DFT results

Crystal  Symmetry  System  Method  Remark  Harmonic mode frequency ω (96-site supercell, Brillouin zone sampled at one point) [cm⁻¹]
monoclinic HfO2  P21/c  Ca on Hf's site next to N on O's site, charge +3, at a 3-fold site of O, C1 symmetry, local vibrational mode: the 2nd highest of 2  PBEsol at r2SCAN's lattice  its lab check passed, but had no case like this; the structure may be metastable in r2SCAN; may lie within the host's longitudinal optical band  852